Calculated properties

Calculations on an O vacancy defect (Vac(O)) in AgTeO3 (P21/m, No. 11) (Wyckoff position 4f (0.26, 0.06, 0.72)) with DD-RSH-CAM yield a transition level ε(0/−2) measured from the VBM of 2.64 eV and a transition level ε(0/−2) measured down from the CBM of 1.04 eV.
With r2SCAN+rVV10 with HSE06 band edges, we obtain for Mg vacancy in MgCdTe2 (Pmn21) (remark: further charges may be stable) a transition level ε(+2/0) measured from the VBM of 0.33 eV, a transition level ε(+2/0) measured down from the CBM of 2.02 eV, a transition level ε(−1/−2) measured from the VBM of 1.04 eV and a transition level ε(−1/−2) measured down from the CBM of 1.31 eV.
Calculations on C vacancy in Sr3Co(CN)3 (P63/m) with DFT-HSE06 yield a transition level ε(−1/−2) measured from the VBM of 1.60 eV and a transition level ε(−1/−2) measured down from the CBM of 0.09 eV.
With DFT-HSE06, we obtain for interstitial O in Sc2(SeO3)3 (P63/m) a transition level ε(0/−2) measured from the VBM of 4.03 eV and a transition level ε(0/−2) measured down from the CBM of 1.68 eV.
Calculations on interstitial Ti in In2Ti2O7 (C2/m) with r2SCAN with HSE06 band edges yield a transition level ε(+1/0) measured from the VBM of 4.12 eV and a transition level ε(+1/0) measured down from the CBM of 0.74 eV.
Calculations on O vacancy in Sn3O4 (P21/c) (site 4e at 0.23 0.68 0.5) with DD-RSH-CAM (remark: further charges may be stable) yield a transition level ε(+2/0) measured from the VBM of 1.05 eV, a transition level ε(+2/0) measured down from the CBM of 1.86 eV, a transition level ε(0/−1) measured from the VBM of 2.45 eV and a transition level ε(0/−1) measured down from the CBM of 0.46 eV.
Calculations on a Mg interstitial defect (Mg(i)) in 2H-WS2 with r2SCAN+rVV10 with HSE06 band edges (remark: further charges may be stable) yield a transition level ε(+2/+1) measured from the VBM of 1.24 eV, a transition level ε(+2/+1) measured down from the CBM of 0.34 eV, a transition level ε(+1/0) measured from the VBM of 1.46 eV and a transition level ε(+1/0) measured down from the CBM of 0.12 eV.
With DD-RSH-CAM, we obtain for an In substitutional on Cd (In(Cd)) in ordered Cd0.5Zn0.5Te (I-42d, No. 122) (remark: further charges may be stable) a transition level ε(+1/−1) measured from the VBM of 2.11 eV and a transition level ε(+1/−1) measured down from the CBM of 0.20 eV.
With DFT-HSE06, we obtain for a F substitutional on Se (F(Se)) in ordered CdSe0.5S0.5 (P3m1, No. 156) a transition level ε(+1/0) measured from the VBM of 1.71 eV and a transition level ε(+1/0) measured down from the CBM of 0.02 eV.
With DFT-r2SCAN, we obtain for C on O's site next to Ta on Hf's site in monoclinic HfO2 (P21/c) (remark: C_O–Ta_Hf(+7) may not be converged; the host may rearrange around C_O–Ta_Hf(+5); C_O–Ta_Hf(+5) may not be converged) a transition level ε(+7/+5) measured from the VBM of 0.66 eV.
Calculations on an Er-on-Cu substitution in enargite-type copper thiophosphate (site at 0 0.15 0, multiplicity 2, Wyckoff letter a) with DFT-HSE06 (remark: 4f levels left out) yield a transition level ε(+2/+1) measured from the VBM of 1.25 eV, a transition level ε(+2/+1) measured down from the CBM of 0.99 eV, a transition level ε(+1/0) measured from the VBM of 1.36 eV, a transition level ε(+1/0) measured down from the CBM of 0.88 eV, a transition level ε(0/−2) measured from the VBM of 1.68 eV and a transition level ε(0/−2) measured down from the CBM of 0.56 eV.
Calculations on a H interstitial defect (H(i)) in Ag2BeGeS4 (I-4, No. 82) with r2SCAN with HSE06 band edges yield a transition level ε(+1/−1) measured from the VBM of 1.77 eV and a transition level ε(+1/−1) measured down from the CBM of 0.89 eV.